Simulation summary

1. ruthenium(III) iodide in P6<sub>3</sub>/mcm: rev-vdW-DF2 atomic volume 31.9 Å³/atom
2. Ti<sub>4</sub>AlC<sub>2</sub>Se in P-6m2: PET-MAD-S 1.6 (machine-learned potential) atomic volume 13.7 Å³/atom
3. Ti<sub>6</sub>Si<sub>2</sub>BC in C2/m, -1% biaxial strain parallel to (001): r2SCAN meta-GGA length of lattice vector a 10.23 Å, unit-cell parameter b 3.190 Å, c lattice constant 8.389 Å, ρ 4.440 g/cm^3, mean nearest-neighbour distance 2.231 Å, minimum first-shell coordination distance d<sub>min</sub> of Si 2.608 Å
4. CaPdSn4 in Cmcm: GAM DOS within ~0.4 eV of E<sub>F</sub> 0.478 states/eV per atom